Calculations on Se on As's site at the antiphase boundary on (110) in InAs (F-43m) (after sliding sideways from the ideal structure, charge +1) with HSE06 on r²SCAN geometries (remark: not checked against measurements) yield a segregation energy at the site closest to the fault plane (negative = bound) of 0.448 eV and a segregation energy at the lowest-energy site near the fault (negative = bound) of -0.044 eV.

Calculations on one Mo atom filling a single Si vacancy 3.0 Å beneath the Co/Si-terminated (100) facet of CoSi with rev-vdW-DF2 (remark: this method missed its lab check on pure metals) yield a ΔE<sub>seg</sub> (this site minus the equivalent site at 4.4 Å depth) of -0.05 eV.

With r2SCAN, we obtain for interstitial H at the intrinsic stacking fault on (111) in Pt (Fm-3m) (remark: not checked against measurements) a segregation energy for the most stable site in the planar fault, with negative values meaning binding of -0.112 eV.

Calculations on Pd_Cu at the (111) intrinsic stacking fault in cubic Cu (Fm-3m, no. 225) with RPBE on r²SCAN geometries (remark: not checked against measurements) yield a segregation energy at the site closest to the fault plane (negative = bound) of 0.006 eV and a segregation energy at the lowest-energy site near the fault (negative = bound) of -0.003 eV.